DFT results

Compound & Case & Method & Remark & log10 of the defect diffusion coefficient in cm²/s for charge state +2 at 100 °C & log10 of the defect diffusion coefficient in cm²/s for charge state +2 at 200 °C & log10 of the defect diffusion coefficient in cm²/s for charge state +2 at 300 °C & log10 of the defect diffusion coefficient in cm²/s for charge state +2 at 400 °C \\
\hline
oxygen vacancy in amorphous InGaZnO$_{4}$ (cooling rate 3 K/ps) & N = 168 atoms, sample 4 & HSE06 + transition-state theory with r2SCAN prefactors & a learned potential made the glass; not checked against measurements & -29.3 & -23.1 & -19.0 & -16.2 \\